formula  space group  system  method  remark  formation energy per atom [eV per atom]
MoN2Nb  Pmma, No. 51  -  MACE-MPA-0 (machine-learned potential)  -  -0.66
PtS4Ti  P2/m, No. 10  -  SOGGA  doubtful: it includes the strain energy of another functional's geometry  -0.79
C4H6N2Se2Ge  Pmmn, No. 59  -  r2SCAN+D3(BJ)  -  0.01
CuFe2O8Sr3  Pmmm, No. 47  -  GGA-PBEsol  -  -2.02
Hf3In4PbTe4  Pm, No. 6  -  r2SCAN+D3(BJ)  -  -0.05
Co9Ta2Ti  R3m, No. 160  -  MACE-MPA-0 (machine-learned potential)  -  -0.23
In5Ga3As8  Pmm2  Pmm2 order with 38% unlike pairs  WC  doubtful: it includes the strain energy of another functional's geometry  -0.22
AuCoInSb  P-1, No. 2  -  GGA-PBEsol  -  -0.05
C2N5Nb6Zr  Imm2, No. 44  -  GGA-PBEsol  -  -1.11
Au5Ge6Pd3Sn2Sr4  Fmm2, No. 42  -  HSE  doubtful: it includes the strain energy of another functional's geometry  -0.60
PbS3Zn2  P3m1, No. 156  -  GGA-PBEsol  -  -0.59
Co2Pt3  C2/m, No. 12  -  AM05  doubtful: it includes the strain energy of another functional's geometry  -0.05
BaSrLiRuO6  F-43m  -  r2SCAN+rVV10  -  -2.13
ZnTaNbSb3  I212121  -  GGA-PBEsol  -  -0.21
HMgRaSb  P3m1, No. 156  -  HSE  -  -0.79
AuCo2CuPt4  P4mm, No. 99  -  MS1  doubtful: it includes the strain energy of another functional's geometry  -0.16